HSE06 gives monoclinic Si (Cm) a calculated minimum direct band gap of 1.78 eV and a calculated E_gap with SO coupling of 1.78 eV. In experiments on Si (Fd-3m), the smallest direct gap is 3.4 eV (298 K, at Γ). In experiments on Si (diamond structure, Fd-3m), the band gap is 1.12 eV.
HSE06 predicts that Tl5NpS5 (P-1) has a calculated minimum direct band gap of 1.44 eV.
HSE06 predicts that monoclinic InSbSe₄ (P2/m) has a calculated minimum direct band gap of 0.71 eV, a calculated E_gap with SO coupling of 0.11 eV and a calculated minimum vertical band gap in the presence of SOC of 0.72 eV.
HSE06 gives monoclinic Sr₂CePaN₄ (P2/m) a calculated minimum direct band gap of 0.31 eV.
r²SCAN+U predicts that tetragonal Rb₂NpO₄ (I4/mmm) has a calculated minimum direct band gap of 2.20 eV and a calculated E_gap with SO coupling of 1.46 eV.
HSE06 predicts that rhombohedral RbMnP₃O₉ (R3) has a calculated minimum direct band gap of 5.32 eV.
HSE06 gives triclinic Na₂CeNiF₈ (P-1) a calculated minimum direct band gap of 3.00 eV.
GW (G₀W₀@r²SCAN) predicts that tetragonal Ba₄SrAu₂O₈ (I4/mmm) has a calculated minimum direct band gap of 3.23 eV, a QP renormalization factor Z_VBM of 0.75, a quasi-particle pole strength at the conduction band bottom of 0.79, a calculated E_gap with SO coupling of 3.26 eV and a calculated minimum vertical band gap in the presence of SOC of 3.26 eV.
HSE06 predicts that monoclinic CsRb₃Ag₂Bi₂ (Pm) has a calculated minimum direct band gap of 1.36 eV, a calculated E_gap with SO coupling of 0.97 eV and a calculated minimum vertical band gap in the presence of SOC of 1.25 eV.
GW (G₀W₀@r²SCAN) predicts that HfS2 (R-3m) has a calculated minimum direct band gap of 3.05 eV, a QP renormalization factor Z_VBM of 0.76, a quasi-particle pole strength at the conduction band bottom of 0.78, a calculated E_gap with SO coupling of 2.14 eV and a calculated minimum vertical band gap in the presence of SOC of 3.05 eV. In experiments on HfS2 (P-3m1), the band gap is 1.96 eV.
r²SCAN+rVV10 predicts that orthorhombic Ag₃VSe₄ (Pmn2₁) has a calculated minimum direct band gap of 0.76 eV.
HSE06 predicts that monoclinic TiP₂O₇ (C2/c) has a calculated minimum direct band gap of 4.63 eV and a calculated E_gap with SO coupling of 4.59 eV.
HSE06 predicts that rhombohedral HgGa₂I₂ (R-3m) has a calculated minimum direct band gap of 1.78 eV, a calculated E_gap with SO coupling of 0.37 eV and a calculated minimum vertical band gap in the presence of SOC of 1.61 eV.
HSE06 predicts that Zn2MnI6 (C2/m) has a calculated minimum direct band gap of 2.91 eV and a calculated E_gap with SO coupling of 2.87 eV.
HSE06 predicts that rhombohedral Li₃NiCr₃S₈ (R-3m) has a calculated minimum direct band gap of 0.81 eV.
r2SCAN predicts that monoclinic Rb₄HgF₇ (C2/m) has a calculated minimum direct band gap of 0.58 eV and a calculated E_gap with SO coupling of 0.58 eV.